compound & symmetry & case & functional & remark & substitution energy [eV] \\
\hline
Pd$_{2}$AuGa$_{2}$ & P4/mbm & copper incorporated on the gold sublattice, 1 out of 6 & r2SCAN+SOC & doubtful: it includes the strain energy of another functional's geometry & 0.35 \\
ScAg$_{2}$In$_{4}$ & P4/mmm & cadmium incorporated on the indium sublattice, 1 out of 16 & PET-MAD-S 1.6 (machine-learned potential) & - & 0.06 \\
ZrS & P4/nmm & Ir substituting for Zr, 1 in 16 & rMS-RPBEl & doubtful: it includes the strain energy of another functional's geometry & 2.11 \\
Sr$_{2}$Ni$_{4}$SnAs$_{3}$ & P-4m2 & gallium incorporated on the tin sublattice, 1 out of 4 & r²SCAN & - & -0.46 \\
Cu3PS4 & Pmn21 & Pd substituting for Cu (site 1 of 2), 1 in 12 & mBEEF & doubtful: it includes the strain energy of another functional's geometry & 0.80 \\
Cd2Zn4S5Se & Pm & Al substituting for Cd (next to 3 S and 1 Se), 1 in 4 & PET-OMat-S (machine-learned potential) & - & -0.03 \\
LaRu$_{4}$Cu$_{3}$O$_{12}$ & Im-3 & phosphorus incorporated on the oxygen sublattice, 1 out of 24 & MACE-MPA-0 (machine-learned potential) & - & 2.21 \\
L10 VIr & - & aluminum incorporated on the iridium sublattice, 1 out of 16 & SevenNet-l3i5 (machine-learned potential) & - & 0.51 \\
V$_{5}$RuGe$_{2}$ & P-4m2 & iron incorporated on the ruthenium sublattice, 1 out of 4 & PBEsol & - & 0.46 \\
WRh$_{3}$ & P6$_{3}$/mmc & sodium incorporated on the tungsten sublattice, 1 out of 6 & vdW-DF-cx & doubtful: it includes the strain energy of another functional's geometry & 2.28 \\
V3W5 & Im-3m & Zr substituting for W (next to 8 W), 1 in 20 & HSE06 & - & 1.94 \\
SrHfO3 & Cmcm & Ca substituting for Sr (4-fold site), 1 in 8 & r2SCAN+D3(BJ) & - & 0.18 \\
CdZn$_{3}$S$_{3}$Te & Cm & bismuth incorporated on the sulfur sublattice (site 3 of 3), 1 out of 12 & MACE-MPA-0 (machine-learned potential) & - & 2.07 \\
Pt$_{2}$Cu$_{3}$ & P4$_{2}$/m & gallium incorporated on the platinum sublattice, 1 out of 12 & HSE06 & - & -1.08 \\
Sc10Sb3As3 & P-62m & P substituting for As, 1 in 6 & HSE06 & - & 0.02 \\
BaAgSbSe$_{3}$ & P2$_{1}$/m & lead incorporated on the antimony sublattice, 1 out of 4 & SevenNet-0 (machine-learned potential) & - & -0.52 \\
SrIrZn$_{2}$ & R3m & barium incorporated on the strontium sublattice, 1 out of 8 & r²SCAN & - & 0.07 \\
In$_{2}$CuMnS$_{4}$ & I-42m & zinc incorporated on the indium sublattice, 1 out of 8 & HSE06 & doubtful: the cells may differ in a second way, such as a distortion that only some of them made, so their differences needn't come from the stated change & -2.06 \\
BaLa$_{2}$RuO$_{6}$ & R-3 & hafnium incorporated on the lanthanum sublattice, 1 out of 8 & PBEsol & doubtful & -0.07 \\
HfZrN & P3m1 & F substituting for N, 1 in 9 & r²SCAN & - & 0.12 \\
CuAuO2 & I4122 & Cd substituting for Au, 1 in 8 & LDA & doubtful: it includes the strain energy of another functional's geometry & -1.88 \\
CaPd$_{4}$Ge$_{2}$ & P4$_{2}$/mnm & silver incorporated on the palladium sublattice, 1 out of 16 & MS0 & doubtful: it includes the strain energy of another functional's geometry & 0.96 \\
orthorhombic SiS2 & Ibam & Li substituting for Si, 1 in 12 & HSE06+D3(BJ) & doubtful: it includes the strain energy of another functional's geometry & 2.22 \\
BaAg$_{2}$Sn$_{2}$ & I4/mmm & calcium incorporated on the barium sublattice, 1 out of 5 & PBEsol & - & 0.69 \\